| crystal | space group | functional | result |
|---|---|---|---|
| TlBaO2Br | No. 63 | r2SCAN meta-GGA | non-SOC r2SCAN band gap 2.61 eV |
| ThNbN3 | No. 63 | r2SCAN meta-GGA | me* 0.72 m0 |